Calculated properties

Task: estimate the DFT-r2SCAN result for inverse Heusler GaMnFe₂.
Answer: K_0 153 GPa

Q: What does DFT-r2SCAN give for SrYAl3O7 (Cmm2)?
A: The m_e*[010] is 0.46 m0, the a-axis electron effective mass is 0.48 m0 and the m_e* along c is 0.52 m0.

Q: What does DFT-r2SCAN give for orthorhombic VRb₂O₂F₃ (Pnma, #62)?
A: The conduction-band effective mass is 16.00 m0.

Task: estimate the r²SCAN+U+rVV10 result for monoclinic NiSeO₂ (C2, #5).
Answer: calculated smallest valence-to-conduction band separation at the same k-point 1.53 eV

Q: What does DFT-r2SCAN give for lacunar spinel Nb₄GaSe₈?
A: The mass density is 6.17 g/cm3.

Task: estimate the DFT-r2SCAN result for monoclinic Cu₂GeO₃ (Cc, #9).
Answer: hole eff. mass (14° from ab-plane normal) 2.4 m0 and hole effective mass at 14 degrees from the crystallographic a direction 3.5 m0

Q: What does DFT-r2SCAN give for rhombohedral Al₃ZnIr₄ (R-3m, #166)?
A: The 5d orbital population per Ir atom (occupied states) is 8.2, the occupied Ir 5d band center relative to the Fermi level is -3.36 eV, the 3d orbital population per Zn atom (occupied states) is 10, the occupied Zn 3d band center relative to the Fermi level is -7.43 eV, the 3p orbital population per Al atom (occupied states) is 2.3 and the occupied Al 3p band center relative to the Fermi level is -5.01 eV.

Task: estimate the DFT-r2SCAN result for trigonal TiSr₃Ge₂O₉ (P-3m1, #164).
Answer: nearest-neighbour bond length d(Ge–O) 1.89 Å, nearest-neighbour bond length d(Ti–O) 1.95 Å and nearest-neighbour bond length d(Sr–O) 2.70 Å

Task: estimate the DFT-r2SCAN result for EuCuAs (P63/mmc).
Answer: average interband ε₂ between 800 and 2500 nm 7.9

Task: estimate the r²SCAN+U shifted to the HSE06 gap result for orthorhombic CoNdO₃ (Pnma, #62).
Answer: refractive index n_a at 589 nm 2.57, n (E ∥ b, λ = 589 nm) 2.55 and refractive index n_c at 589 nm 2.59

Task: estimate the DFT-r2SCAN result for monoclinic NpBaLi₂F₈ (C2, #5).
Answer: density-of-states mass of conduction electrons 31 m0, effective density of states in the conduction band at 300 K 4.3e+21 cm^-3, energy separation to the next conduction band of the same spin 0.06 eV, energy offset to the CBM of the other spin channel 0.80 eV, m*_DOS,h 20 m0 and valence band effective density of states N_v at 300 K 2.3e+21 cm^-3

Task: estimate the r²SCAN+rVV10 result for Sr2BiInSe5 (Cmc21).
Answer: nearest-neighbour bond length d(In–Se) 2.53 Å, nearest-neighbour bond length d(Bi–Se) 2.74 Å and nearest-neighbour bond length d(Sr–Se) 3.15 Å